{"compound": "Sc2Zr7In", "space_group": "P21/m", "method": "r²SCAN", "magnetic moment per atom [μB/atom]": 0.13}
{"compound": "LuBeTaO5", "space_group": "C2/c", "method": "r²SCANh", "magnetic moment per atom [μB/atom]": 0.00}
{"compound": "LiCuBe", "space_group": "P4/nmm", "method": "r²SCAN", "magnetic moment per atom [μB/atom]": 0.00}
{"compound": "Mg3Ni2Si", "space_group": "Fd-3m", "method": "r²SCAN", "magnetic moment per atom [μB/atom]": 0.00}
{"compound": "ordered Cs0.25Li0.75Cl", "space_group": "I-4m2", "method": "r²SCAN+rVV10", "magnetic moment per atom [μB/atom]": 0.00}
{"compound": "MnMoBr6", "space_group": "P312", "method": "r²SCAN+U+rVV10", "magnetic moment per atom [μB/atom]": 0.88}
{"compound": "KV2OF5", "space_group": "Imma", "method": "r²SCAN+rVV10", "magnetic moment per atom [μB/atom]": 0.44}
{"compound": "KAuCl3", "space_group": "I4/mmm", "method": "r²SCAN+rVV10", "magnetic moment per atom [μB/atom]": 0.00}
{"compound": "thallium monosulfide", "space_group": "Pnma", "method": "r²SCAN+rVV10", "magnetic moment per atom [μB/atom]": 0.00}
{"compound": "TmPd2Sn", "space_group": "Fm-3m", "method": "GGA-PBE", "remark": "4f moments left out", "magnetic moment per atom [μB/atom]": 0.00}
{"compound": "UNiP", "space_group": "P63/mmc", "method": "r²SCAN", "magnetic moment per atom [μB/atom]": 0.00}
{"compound": "NbCoGa8", "space_group": "Pm-3m", "method": "r²SCAN", "magnetic moment per atom [μB/atom]": 0.00}